Cs₄K₃RbTe₄ (P4̄3m, No. 215); r²SCAN; static dielectric constant: 6.1
Ga₃AlN₄ (I4̄2m, No. 121), uniaxial [001] strain of -4.5%; CHGNet 0.3.0 (machine-learned potential); mean atomic volume: 11.3 Å³ per atom
CdZn₃S₂Se₂ (P3m1, No. 156); r²SCAN; lattice parameter a: 3.986 Å; length of lattice vector c: 13.11 Å; crystal density: 4.884 g/cm3; average distance from each atom to its closest neighbor: 2.395 Å
Nb₄Mo (I4/m, No. 87); HSEsol; wavenumber of the lowest-lying optical phonon at the Brillouin zone centre (negative if imaginary): 166.2 cm-1
Mo₂AlRh (Pmm2, No. 25); r²SCAN; enthalpy of formation: -0.19 eV per atom
Na₂AgAsTe₄ (I4̄, No. 82); r2SCAN+D3(BJ) (remark: without LO-TO splitting); highest optical phonon frequency at Γ: 223 cm-1
TiTa₂Nb₃ (P4/mmm, No. 123), lattice fixed to that of TiTa₂Mo₃; PBEsol (remark: without LO-TO splitting); highest optical phonon frequency at Γ: 237 cm-1
SiCl₃ (R3̄, No. 148), under an applied pressure of 2 GPa; r2SCAN+D3(BJ); wavenumber of the lowest-lying optical phonon at the Brillouin zone centre (negative if imaginary): 51.01 cm-1
W₃Se₄Te₂ (P3̄m1, No. 164); LDA; mean atomic volume: 21.3 Å³ per atom
HfPtCu₄ (F4̄3m, No. 216); LDA; enthalpy of formation: -0.43 eV per atom
KLiBe₂Bi₂ (P3̄m1, No. 164); PET-MAD-S 1.6 (machine-learned potential); wavenumber of the lowest-lying optical phonon at the Brillouin zone centre (negative if imaginary): 38.95 cm-1
Pb2C (I-4m2); PBEsol (remark: without LO-TO splitting); highest optical phonon frequency at Γ: 514 cm-1